DFT results

| Crystal | System | Functional | Remark | Initial-state O 1s core-level binding energy shift relative to the O average in the defect-free film [eV] | Initial-state contribution to the O 1s binding energy shift, referenced to the same atom with no defect present [eV] |
|---|---|---|---|---|---|
| a-InZnO (In:Zn = 1:2) | O atom (neighbours Zn at 1.94 Å (which has 4 O), Zn at 1.96 Å (3 O), In at 2.26 Å (5 O), In at 2.32 Å (6 O); 2.61 Å from the defect) at an O vacancy holding one H (charge +1; as H on metal; the missing O was bonded to 4 Zn; nearest metals Zn at 1.9 Å, Zn at 1.9 Å, Zn at 2.0 Å, Zn at 2.5 Å and Zn at 3.5 Å) | r2SCAN | not checked against measurements; a learned potential made the glass; without the cell's charged background, about 0.2 eV higher per unit of positive charge; with the core hole its sign may differ | 0.21 | 0.17 |